DFT results

With PBEsol, we obtain for Cd2Ge3O8 in C2/m (+1.2% uniaxial strain along [100]) an elastic strain energy of 0.750 meV/atom and a longitudinal stress in uniaxial tension (+) or compression (−) of 1.862 GPa.

Calculations on TiAu4 in I4/m (-1% biaxial strain in the (001) plane) with HSEsol yield an elastic strain energy of 1.135 meV/atom and a mean in-plane normal stress in the tension-positive convention of -1.171 GPa.

Calculations on Sc2IrNi2Pt in C2/c (+2.25% shear strain between [001] and [010]) with PET-OMat-S (machine-learned potential) yield an elastic strain energy of 1.829 meV/atom and a shear stress of 1.678 GPa.

With PBEsol, we obtain for tetragonal NaAuC2 in No. 123 (+1% biaxial strain in the (001) plane) an elastic strain energy of 0.441 meV/atom and a mean in-plane normal stress in the tension-positive convention of 0.510 GPa.

With r2SCAN, we obtain for trigonal BaSn2Te3 in No. 164 (-1.2% uniaxial strain along [0001]) an elastic strain energy of 0.685 meV/atom and a longitudinal stress in uniaxial tension (+) or compression (−) of -0.457 GPa.

With MACE-MPA-0 (machine-learned potential), we obtain for hexagonal LiAgC2 in No. 187 (+3% biaxial strain in the (0001) plane, other dimensions held) an elastic strain energy of 11.20 meV/atom and a mean in-plane normal stress in the tension-positive convention of 3.075 GPa.

With GFN1-xTB (tight binding), we obtain for monoclinic ZrW2MoSe3S5 in No. 6 (+0.5% uniaxial strain along [100]) (remark: doubtful: it relaxed to a cell whose proportions differ from the given one's by over 8%) an elastic strain energy of 0.146 meV/atom and a longitudinal stress in uniaxial tension (+) or compression (−) of 0.581 GPa.

With PET-MAD-S 1.6 (machine-learned potential), we obtain for tetragonal Ta5Pd2 in No. 139 (+1.2% uniaxial strain along [100]) an elastic strain energy of 0.338 meV/atom and a longitudinal stress in uniaxial tension (+) or compression (−) of 0.520 GPa.

With rigid-ion Morse (force field), we obtain for tetragonal TiGeO4 in No. 82 (-0.75% biaxial strain in the (001) plane) (remark: doubtful) an elastic strain energy of 0.589 meV/atom and a mean in-plane normal stress in the tension-positive convention of -0.573 GPa.

Calculations on monoclinic NaZrPO5 in No. 15 (+3.6% biaxial strain in the (001) plane, other dimensions held) with MACE-MPA-0 (machine-learned potential) yield an elastic strain energy of 20.50 meV/atom and a mean in-plane normal stress in the tension-positive convention of 6.498 GPa.

With r2SCAN, we obtain for pyrite-type PtO2 (+1.2% biaxial strain in the (111) plane) an elastic strain energy of 4.651 meV/atom and a mean in-plane normal stress in the tension-positive convention of 6.547 GPa.

Calculations on hexagonal close-packed Ru (-1.6% biaxial strain in the (0001) plane) with PBEsol (remark: doubtful) yield an elastic strain energy of 15.90 meV/atom.

Calculations on orthorhombic VTe in No. 63 (+1% biaxial strain in the (001) plane) with MACE-MPA-0+D3(BJ) (machine-learned potential) yield an elastic strain energy of 1.440 meV/atom and a mean in-plane normal stress in the tension-positive convention of 1.147 GPa.

Calculations on tetragonal TaPd7 in No. 139 (+3% biaxial strain in the (110) plane) with GFN1-xTB (tight binding) yield an elastic strain energy of 20.05 meV/atom and a mean in-plane normal stress in the tension-positive convention of 6.846 GPa.

Calculations on tetragonal Cd4SnSe5 in No. 139 (+0.75% uniaxial strain along [110]) with PET-OMat-S (machine-learned potential) yield an elastic strain energy of 0.375 meV/atom and a longitudinal stress in uniaxial tension (+) or compression (−) of 0.628 GPa.

With r2SCAN, we obtain for stannite Cu2CdSnTe4 (+1% uniaxial strain along [110]) an elastic strain energy of 0.514 meV/atom and a longitudinal stress in uniaxial tension (+) or compression (−) of 0.574 GPa.

Calculations on A15 V3Ni (-2% uniaxial strain along [111]) with MEAM (force field) yield an elastic strain energy of 1.336 meV/atom and a longitudinal stress in uniaxial tension (+) or compression (−) of -1.559 GPa.

With PET-OMat-S (machine-learned potential), we obtain for ScRh4In3 in R-3m (+2.25% shear strain between [1-100] and [0001]) an elastic strain energy of 1.289 meV/atom and a shear stress of 1.119 GPa.

With r2SCAN+D3(BJ), we obtain for monoclinic ordered Hf0.25Zr0.75S2 in No. 12 (+1.8% shear strain between [010] and [100]) an elastic strain energy of 0.348 meV/atom and a shear stress of 0.277 GPa.

Calculations on monoclinic Cu2GeSe3 in No. 9 (-0.5% uniaxial strain along [100]) with PBEsol yield an elastic strain energy of 0.150 meV/atom and a longitudinal stress in uniaxial tension (+) or compression (−) of -0.411 GPa.

With r2SCAN, we obtain for monoclinic SrHg2InBi in No. 12 (-1% biaxial strain in the (010) plane) an elastic strain energy of 0.950 meV/atom and a mean in-plane normal stress in the tension-positive convention of -0.539 GPa.

With rigid-ion Morse (force field), we obtain for monoclinic SrAl2O4 in No. 4 (-1.5% biaxial strain in the (100) plane, other dimensions held) an elastic strain energy of 2.787 meV/atom and a mean in-plane normal stress in the tension-positive convention of -2.354 GPa.

Calculations on tetragonal SrCu2O4 in No. 88 (+1.2% shear strain between [110] and [001]) with PBEsol yield an elastic strain energy of 0.250 meV/atom and a shear stress of 0.560 GPa.

With HSE03, we obtain for tetragonal NbAs in No. 109 (+2.25% shear strain between [100] and [001]) an elastic strain energy of 2.189 meV/atom and a shear stress of 1.984 GPa.

Calculations on monoclinic Ga2B3N5 in No. 8 (+1.5% biaxial strain in the (010) plane, other dimensions held) with r2SCAN yield an elastic strain energy of 7.847 meV/atom and a mean in-plane normal stress in the tension-positive convention of 10.82 GPa.

With r2SCAN, we obtain for Sn4SiCGe4 in P1 (-0.5% biaxial strain in the (001) plane) an elastic strain energy of 0.606 meV/atom and a mean in-plane normal stress in the tension-positive convention of -0.718 GPa.

With BLYP+D3, we obtain for cubic CaH2 in No. 225 (-0.5% biaxial strain in the (001) plane) an elastic strain energy of 0.201 meV/atom and a mean in-plane normal stress in the tension-positive convention of -0.497 GPa.

With PET-OMat-S (machine-learned potential), we obtain for hexagonal EuPd5 in No. 191 (-0.5% biaxial strain in the (0001) plane) an elastic strain energy of 0.558 meV/atom and a mean in-plane normal stress in the tension-positive convention of -0.959 GPa.

Calculations on As4Te3S3 in Cm (+2.4% biaxial strain in the (001) plane, other dimensions held) with MACE-MPA-0+D3(BJ) (machine-learned potential) yield an elastic strain energy of 6.138 meV/atom and a mean in-plane normal stress in the tension-positive convention of 1.512 GPa.

With PET-OMAD-S (machine-learned potential), we obtain for triclinic CaMgMo2N6 in No. 1 (+2% biaxial strain in the (010) plane) an elastic strain energy of 4.471 meV/atom and a mean in-plane normal stress in the tension-positive convention of 2.422 GPa.

With PET-MAD-S 1.6 (machine-learned potential), we obtain for tetragonal Li2MgSiS4 in No. 82 (+2% biaxial strain in the (001) plane) an elastic strain energy of 1.906 meV/atom and a mean in-plane normal stress in the tension-positive convention of 0.733 GPa.

With HSE06, we obtain for Fe3Si in Fm-3m (+2.4% uniaxial strain along [001], other dimensions held) (remark: doubtful) an elastic strain energy of -6.248 meV/atom and a longitudinal stress in uniaxial tension (+) or compression (−) of -0.242 GPa.